- clean (100) surface of TiN, reaction Ru(EtCp)(NC4H4) → C11H12NRu* + H* (by C-H scission, on the surface's metal atoms; Ru(EtCp)(NC4H4) = (ethylcyclopentadienyl)(pyrrolyl)ruthenium) at a full inhibitor layer of butanethiol (bound by BuSH → C4H9S* + ½ H2; 5.6 per nm²), 1.78 nm² cell, gas at 10 Pa: transition-state theory on rev-vdW-DF2//r2SCAN+rVV10 (remark: not checked against measurements; a structure isn't fully relaxed; from a constrained structure, not a true saddle; its electronic state is in doubt; the inhibitors move aside, over an unknown barrier; the reference layer relaxed to a lower form; with estimated vibrations) Arrhenius activation energy of the reaction from the adsorbed state at 250 °C 6.30 eV, log10 k$_{fwd}$ (k$_{fwd}$ in s⁻¹, adsorbed reactant) at 250 °C -47.6
- non-crystalline HfO$_{2}$ with 6.7 surface OH groups per square nanometer, reaction O-H* + HfCp(NMe2)3 → O-Hf(C5H5)(NMe2)2* + HNMe2 (HfCp(NMe2)3 = (cyclopentadienyl)tris(dimethylamido)hafnium) at a full inhibitor layer of 1-hexyne (bound by BuCCH + OH* → C6H9* + H2O; 5.0 per nm²), 1.19 nm² cell, gas at 10 Pa: transition-state theory on optB88-vdW//r2SCAN+rVV10 (remark: not checked against measurements; from a constrained structure, not a true saddle; one patch of a glass that a learned potential made; with estimated vibrations) Arrhenius activation energy of the reaction from the adsorbed state at 250 °C 8.06 eV, log10 k$_{fwd}$ (k$_{fwd}$ in s⁻¹, adsorbed reactant) at 250 °C -69.6, log10 of the reactive sticking coefficient at 250 °C -78.8
- non-crystalline SiO$_{2}$ with 4.1 surface OH groups per square nanometer, reaction O-H* + GaCl3 → O-GaCl2* + HCl at a full inhibitor layer of (dimethylamino)trimethylsilane (bound by SiMe3(NMe2) + H* → SiC3H9* + C2H7N; 2.8 per nm²), 1.45 nm² cell, gas at 10 Pa: transition-state theory on ωB97M-V//r2SCAN+rVV10 (remark: not checked against measurements; includes a rearrangement of the surface; one patch of a glass that a learned potential made; the slab has a lower form; with estimated vibrations) Arrhenius activation energy of the reaction from the adsorbed state at 250 °C 0.74 eV, log10 k$_{fwd}$ (k$_{fwd}$ in s⁻¹, adsorbed reactant) at 250 °C 5.9, log k$_{b}$ (base 10, backward reaction, s⁻¹) at 250 °C 10.3, log10 of the reactive sticking coefficient at 250 °C -5.4